First-principles data

Compound	Case	Theory	Remark	⁷¹Ga quadrupole coupling C_Q (eQV_zz/h) [MHz]
melt-quenched amorphous InGaZnO4 (quench rate 270 K/ps)	Ga atom (bonded to 5 O at 1.87 to 2.03 Å), defect-free, melt-quenched sample 1	r2SCAN with semicore states	such values missed their lab check; a learned potential made the glass	13.5